First-principles data

| crystal | space group | system | measured | functional | remark | result |
|---|---|---|---|---|---|---|
| Nb10FeCo | I4/mmm, tetragonal | - | - | r2SCAN+rVV10 | - | magnetic moment 0.13 μB/atom |
| La2Pd2SiAs | P-6m2, hexagonal | at 2 GPa | - | PBEsol | - | volume 21.3 Å³ per atom |
| calcium scandate | P21/m, monoclinic | - | - | HSE06 | - | calculated direct band gap 5.672 eV |
| BaCu2GeSe4 | I222, orthorhombic | +1.5% biaxial strain in the (001) plane | - | LDA | - | volume 24.3 Å³ per atom |
| Ba2Zn2AsSbF2 | P4mm | -1.5% uniaxial strain along [100] | - | PET-MAD-S 1.6 (machine-learned potential) | without LO-TO splitting | highest-frequency Γ mode without LO–TO splitting 260 cm⁻¹ |
| La4Pd2Zn2BC | I4/mmm, tetragonal | - | - | N12-SX | - | electronic DOS in a window of about ±0.2 eV centered on the Fermi energy 0.443 states/eV per atom |
| YCo2BGe | I4mm | - | - | HSE06 | - | calculated band gap E_g 0.00 eV |
| Cu4ZrTe4 | I-42m, tetragonal | on the lattice of Cu4TiTe4 | - | HSE06 | - | calculated band gap E_g 1.86 eV |
| monocalcium aluminate | P21/m, monoclinic | +1.2% uniaxial strain along [100] | unstrained CaAl2O4 (P21/c): refractive index = 1.643 (at 589 nm) | PBEsol | - | lowest optical-branch frequency at the BZ center (negative for an imaginary mode) 146.5 cm⁻¹; one-third of the trace of the high-frequency dielectric tensor 3.323; n_∞ (orientational average) 1.823 |
| W2IrPt | Pmmm, orthorhombic | - | - | vdW-DF-cx | - | electronic DOS in a window of about ±0.2 eV centered on the Fermi energy 0.570 states/eV per atom; ⟨v_F⟩ 4.787 10⁵ m/s; ΔE relative to Pmm2 40.69 meV/atom |
| PtPd3 | R-3m, rhombohedral | - | - | r2SCAN | - | volumetric mass density 14.24 g/cc; average nearest-neighbor distance 2.761 Å; lattice constant a 2.761 Å; length of lattice vector c 27.25 Å; average Pd-site bond length (12 nearest neighbors) 2.766 Å |
| HgZn3S4 | R3m, rhombohedral | - | - | r2SCAN+rVV10 | - | volume 20.8 Å³ per atom |
| ZrV2C2 | Immm, orthorhombic | on the lattice of ZrTa2C2 | - | r2SCAN | - | average nearest-neighbor distance 2.104 Å; average V-site bond length (4 nearest neighbors) 2.116 Å |
| InB2P2Sb | P3m1, trigonal | - | - | PBEsol | - | ΔH_f 0.23 eV per atom |
| CdHg2STe2 | P3m1, trigonal | on the lattice of MgHg2STe2 | - | r2SCAN0 | - | calculated band gap E_g 1.03 eV |
| AgNiZn2 | P4/mmm, tetragonal | - | - | PBEsol | - | Debye temperature Θ_D from the average sound velocity 298.4 K |
| Na3Li2InO4 | C2, monoclinic | - | - | HSE06 | - | highest zone-center phonon frequency of the computed cell 566.1 cm⁻¹ |
| InGa3N4 | R3m, rhombohedral | - | - | PET-MAD-S 1.6 (machine-learned potential) | - | ΔH_f -0.47 eV per atom |
| YScAlN3 | P3m1, trigonal | +1.6% uniaxial strain along [1-100] | - | LDA | - | calculated band gap E_g 0.26 eV |
| SiGe9 | R3m, rhombohedral | - | - | MACE-MPA-0 (machine-learned potential) | - | ΔH_f 0.01 eV per atom |
| NaIF2 | P63/mmc | - | - | PBEsol+D3(BJ) | - | lowest optical-branch frequency at the BZ center (negative for an imaginary mode) -66.54 cm⁻¹ |
| SrCaLa2Pt | P4/mmm | - | - | PBEsol | - | C33 58.54 GPa; C44 13.49 GPa; intraband plasma frequency ω_p (isotropic average) 2.855 eV; free-carrier plasma energy in the ab plane 2.966 eV; c-axis unscreened plasma energy 2.618 eV; orientationally averaged ρλ figure of merit 21.41 10⁻¹⁶ Ω m² |
| SrAlF6 | Fm-3m, cubic | +2.4% biaxial strain in the (001) plane | - | OFR2 | - | volume 19.2 Å³ per atom |
| InScO2 | R-3m | - | - | HSE06 | - | calculated band gap E_g 0.00 eV |